DFT results

Q: What does LDA (VWN) give for cubic BIn3N4 (space group P-43m) (at p = 9 GPa)?
A: The electronic DOS in a window of about ±0.2 eV centered on the Fermi energy is 0.032 states/eV per atom.

Task: estimate the HSE06 hybrid DFT result for tetragonal CuGa2Pd (space group P4/mmm) (lattice parameters set to PdCuAl2 values).
Answer: electronic DOS in a window of about ±0.2 eV centered on the Fermi energy 0.165 states/eV per atom

Task: estimate the HSE06 hybrid DFT result for trigonal BaIn2SrZn2 (space group P-3m1).
Answer: electronic DOS in a window of about ±0.2 eV centered on the Fermi energy 0.328 states/eV per atom, polycrystalline shear modulus in the Voigt-Reuss-Hill approximation 23.98 GPa, Young's modulus E in the Hill approximation 58.32 GPa, elastic stiffness c11 82.37 GPa, elastic stiffness c12 20.41 GPa and elastic stiffness c13 16.15 GPa

Q: What does DFT (PBEsol) give for C15 Cr2Ta (under uniaxial strain of +1% in the [111] direction)?
A: The electronic DOS in a window of about ±0.2 eV centered on the Fermi energy is 1.010 states/eV per atom, the strain energy per atom is 0.997 meV atom⁻¹ and the uniaxial stress (tension positive) is 2.449 GPa.